Hg1 Pb4 [R-3m]
functional: r2SCAN+rVV10
bulk modulus B: 46 GPa

Hf2CH2 [P-3m1]
functional: r2SCAN
bulk modulus B: 192 GPa

Be1 P2 Zr3 [Pnma]
functional: r2SCAN+rVV10
bulk modulus B: 157 GPa

Hg1 Mo1 Ti2 [Fm-3m]
functional: r2SCAN
bulk modulus B: 159 GPa